Crystal; Symmetry; Case; Theory; Remark; Result
double perovskite LiLa2RuO6; -; neutral antisite La on the Ru sublattice (La_Ru), 40-atom cell; r²SCAN; "not the ground state; doubtful: differences from other cells or methods may come from unequal k-meshes, smearings or other settings"; highest spin magnetic moment among all atomic sites 1.567 μB
Nb3Mo2Ru; -; (010) film, about 14 Å thick ({110} on the underlying cubic axes), with Co for the outermost Ru; GGA-PBEsol; doubtful; highest spin magnetic moment among all atomic sites 0.283 μB
Cs4IrSO3; Cm; -; HSEsol; -; highest spin magnetic moment among all atomic sites 0.452 μB
Ra2MnF6; P-3m1; -; PBEsol+SOC; -; "highest spin magnetic moment among all atomic sites 4.523 μB; max. abs. orbital moment on a single atom 0.000 μB"
HoTlS2; R-3m; (11-20) facet, 4.0 Å film; GGA-PBEsol; not the ground state; highest spin magnetic moment among all atomic sites 3.786 μB
V2Au3; P4/nmm; (110) facet, 7.0 Å film; GGA-PBEsol; "not the ground state; doubtful"; highest spin magnetic moment among all atomic sites 1.900 μB
CdNiF4; -; (010) film, about 10 Å thick ({110} on the underlying tetragonal axes); r²SCAN; -; highest spin magnetic moment among all atomic sites 1.755 μB
palmierite-type strontium orthovanadate; -; Sn substitutional on vanadium (Sn_V), 25% Sn; GGA-PBEsol; doubtful: the cell's symmetry or starting geometry may have kept it from a lower structure; highest spin magnetic moment among all atomic sites 0.290 μB
Cs2MnSnTe4; P-1; -; mBEEF; -; highest spin magnetic moment among all atomic sites 4.401 μB
Sc2CrF8; C2/m; (110) surface, 15.3 Å film; N12; -; highest spin magnetic moment among all atomic sites 3.648 μB
Rb2P2MnS6; P21/c; (010) surface, 6.1 Å film; GAM; -; highest spin magnetic moment among all atomic sites 4.477 μB
Sc3CoCu2; Cmmm; (010) surface, 6.7 Å film; r²SCAN; doubtful; highest spin magnetic moment among all atomic sites 1.178 μB
KNaLaNbO5; P4/nmm; Mo substitutional on Nb (Mo_Nb), 1 in 4; CAM-B3LYP; doubtful: differences from other cells or methods may come from unequal k-meshes, smearings or other settings; highest spin magnetic moment among all atomic sites 0.528 μB
TiCo2Sn; P4/mmm; (110) surface, 4.3 Å film; DFT-LDA; -; highest spin magnetic moment among all atomic sites 0.000 μB
AgCrP2S6; P2/c; -; HSE03; not the ground state; highest spin magnetic moment among all atomic sites 2.976 μB
Ba3HfTi2O9; P-3m1; Ga substitutional on Ti (Ga_Ti), 1 in 6; r²SCAN; -; highest spin magnetic moment among all atomic sites 0.058 μB